Compound & Space group & Functional & Result \\
\hline
SrTeSe3 & Pnma, #62 & r2SCAN+rVV10 shifted to the HSE06 gap & refractive index at 589 nm (along a) 4.71; refractive index at 589 nm (along b) 3.99; refractive index at 589 nm (along c) 4.61 \\
Ba2H2O & Ibam & r2SCAN+rVV10 shifted to the HSE06 gap & refractive index at 589 nm (along a) 1.84; refractive index at 589 nm (along b) 1.88; refractive index at 589 nm (along c) 1.91 \\
IrRaCl6 & C2/c, #15 & r2SCAN+rVV10 shifted to the HSE06 gap & refractive index at 589 nm (at 24° from c) 1.94; refractive index at 589 nm (along b) 2.23; refractive index at 589 nm (at 27° from a) 2.41 \\
Mo4Nd2LiKO16 & C2/c, #15 & r2SCAN shifted to the HSE06 gap & refractive index at 589 nm (along b) 2.07; refractive index at 589 nm (at 27° from c) 2.08; refractive index at 589 nm (at 30° from a) 2.11 \\
Na2CeF6 & P321 & r2SCAN shifted to the HSE06 gap & refractive index at 589 nm (across c) 1.65; refractive index at 589 nm (along c) 1.64 \\
Bi2MnCrO6 & P1 & r2SCAN+U shifted to the HSE06 gap & refractive index at 589 nm (nearly perpendicular to the ab plane) 2.44; refractive index at 589 nm (at 13° from a) 2.73; refractive index at 589 nm (at 15° from b) 2.73 \\
NpScSr2O6 & P2_1/c, #14 & r2SCAN shifted to the HSE06 gap & refractive index at 589 nm (at 10° from c) 2.00; refractive index at 589 nm (along b) 2.02; refractive index at 589 nm (at 46° from a) 2.03 \\
FeTlSbF6 & P1, #1 & r2SCAN+U shifted to the HSE06 gap & refractive index at 589 nm (at 20° from a) 1.70; refractive index at 589 nm (at 56° from b) 1.75; refractive index at 589 nm (at 24° from c) 1.77 \\
V2GaBiO8 & P-3m1, #164 & r2SCAN shifted to the HSE06 gap & refractive index at 589 nm (across c) 2.18; refractive index at 589 nm (along c) 2.23 \\
Ho(SeO3)F & P21/c & r2SCAN shifted to the HSE06 gap & refractive index at 589 nm (at 22° from c) 1.79; refractive index at 589 nm (along b) 1.88; refractive index at 589 nm (at 13° from a) 1.96 \\
UNa2F6 & Immm, #71 & r2SCAN+U shifted to the HSE06 gap & refractive index at 589 nm (along a) 1.49; refractive index at 589 nm (along b) 1.50; refractive index at 589 nm (along c) 1.52 \\
Pr4Na2O2Cl9 & P2_1/m, #11 & r2SCAN shifted to the HSE06 gap & refractive index at 589 nm (nearly perpendicular to the bc plane) 1.80; refractive index at 589 nm (along b) 1.84; refractive index at 589 nm (at 3° from c) 2.51 \\
SnHoRbBr6 & P312, #149 & r2SCAN+rVV10 shifted to the HSE06 gap & refractive index at 589 nm (across c) 2.00; refractive index at 589 nm (along c) 1.92 \\
C9H7NaO7 & P-1, #2 & r2SCAN+rVV10 shifted to the HSE06 gap & refractive index at 589 nm (at 4° from b) 1.55; refractive index at 589 nm (at 28° from a) 1.82; refractive index at 589 nm (at 29° from c) 1.92 \\
ZrCoCsSe3 & P2_1/m, #11 & r2SCAN+rVV10 shifted to the HSE06 gap & refractive index at 589 nm (at 25° from a) 2.67; refractive index at 589 nm (along b) 3.18; refractive index at 589 nm (at 51° from c) 3.57 \\
SnIn2CoO6 & R3, #146 & r2SCAN+U shifted to the HSE06 gap & refractive index at 589 nm (across c) 2.11; refractive index at 589 nm (along c) 2.05 \\